Calculated properties

r2SCAN predicts that AuV3N [Cmmm] has a field gradient Vzz (Au) of 7.13 ×10²¹ V/m², a field gradient's asymmetry (Au) of 0.90, a quadrupole coupling size (Au) of 94.4 MHz and a highest NQR line (Au) of 53.2 MHz.
r2SCAN predicts that WIr [P4/mmm] has a field gradient Vzz (Ir) of -5.33 ×10²¹ V/m², a field gradient's asymmetry (Ir) of 0.00, a quadrupole coupling size (Ir) of 105 MHz and a highest NQR line (Ir) of 52.6 MHz.
r2SCAN predicts that NdIr2B2 [Fddd] has a field gradient Vzz (Ir) of 21.8 ×10²¹ V/m², a field gradient's asymmetry (Ir) of 0.47, a quadrupole coupling size (Ir) of 430 MHz and a highest NQR line (Ir) of 223 MHz.
r2SCAN predicts that Pt2Sc2Si3 [Cmcm] has a field gradient Vzz (Pt) of -13.3 ×10²¹ V/m² and a field gradient's asymmetry (Pt) of 0.03.